Q: What does GGA-PBEsol give for a two-dimensional crystal of MoAsBr?
A: The calculated largest gap near E_F is 0.713 eV and the calculated electronic gap between occupied and empty levels is 0.713 eV.

Task: estimate the MACE-MPA-0 (machine-learned potential) result for the (11-20) surface of MnTiAsSb (space group P3m1) (5.6 Å film).
Answer: E_surf 1.18 J m⁻²